Ga3AlP4 (P-43m, No. 215), Ge_P defect, alloy with ordered site occupancies, growth conditions best suited to forming the defect, μ_Ge − μ_Ge(elemental) = 0 eV, μ_P − μ_P(elemental) = -1.05 eV by r2SCAN with HSE06 band edges (remark: the defect may not keep this charge in a larger cell; not checked against measurements) → E_f(q = +2, E_F = E_VBM) 1.45 eV
Zn4SeS3 (P-43m, No. 215), Cu_i defect, atomically ordered alloy, growth limit most favourable to defect formation, copper chemical potential of 0 eV measured from the element by r2SCAN with HSE06 band edges (remark: a lower state may be missing; not checked against measurements) → E_f(q = +1, E_F = E_VBM) -0.09 eV, E_f(q = -1, E_F = E_VBM) 5.87 eV, midgap formation energy 1.42 eV
MgZnSe2 (P-4m2, No. 115), Sc_Zn defect, alloy with ordered site occupancies, growth conditions best suited to forming the defect, μ_Sc − μ_Sc(elemental) = -2.46 eV, μ_Zn − μ_Zn(elemental) = 0 eV by r2SCAN+rVV10 with HSE06 band edges (remark: not checked against measurements) → E_f(q = +1, E_F = E_VBM) -0.98 eV, E_f(q = -1, E_F = E_VBM) 4.79 eV, midgap formation energy 0.50 eV
3R-MoS2 (R3m, No. 160), Li_Mo defect, under the most favourable growth conditions for the dopant, Δμ_Li = -2.27 eV and Δμ_Mo = -2.97 eV relative to the elemental phases by r2SCAN+rVV10 with HSE06 band edges (remark: the defect may not keep this charge in a larger cell; an unsure finite-size correction; not checked against measurements) → E_f(q = -4, E_F = E_VBM) 8.18 eV